Calculated properties

When Sc4PdPt2Au [R-3m] is calculated with DFT-r2SCAN, the resistivity times mean free path along worst axis is 11.1 ×10⁻¹⁶ Ω m².

When Ag2BiCuF8 [P-1] is calculated with DFT-HSE06, the sizes of the largest moments within atomic spheres (Cu) is 0.80 μB and the sizes of the largest moments within atomic spheres (Ag) is 0.34 μB.

When Hf2Ru5GaSi2 [P4/mbm] is calculated with DFT-r2SCAN, the interband ε2 (3 eV) is 20 and the interband ε2 (5 eV) is 12.

When RbNa2CrF8 [P-1, No. 2] is calculated with DFT-HSE06, the sizes of the largest moments within atomic spheres (Cr) is 1.63 μB and the sizes of the largest moments within atomic spheres (F) is 0.48 μB.

When C26H12N4S2 [P-1, No. 2] is calculated with DFT-HSE06, the calculated least direct gap is 1.02 eV and the calculated band gap with spin-orbit coupling is 1.01 eV.

We ran DFT-r2SCAN on HfTa3B4 [Pmm2] and found that its interband ε2 (0.5 eV) is 30, its interband ε2 (0.75 eV) is 25, its interband ε2 (1 eV) is 28, its interband ε2 (1.25 eV) is 29, its interband ε2 (1.5 eV) is 27 and its interband ε2 (2 eV) is 20.

When SrY2Ni9 [R-3m] is calculated with DFT-r2SCAN (remark: metallic, and in good metals electrons carry most of the heat), the bulk over shear modulus is 2.47, the longitudinal sound speed is 5.12 km/s, the transverse sound speed is 2.63 km/s, the mean sound speed is 2.94 km/s, the Debye temperature is 359 K and the minimum lattice thermal conductivity is 0.97 W/(m K).

We ran DFT-r2SCAN on LiZrPdTl [F-43m] and found that its electron density of states mass is 2.4 m_e, its effective density of conduction states at 300 K is 9.2e+19 per cm³, its distance to the next conduction band is 1.15 eV, its hole mass is 0.64 m_e, its hole density of states mass is 3.6 m_e and its effective density of valence states at 300 K is 1.7e+20 per cm³.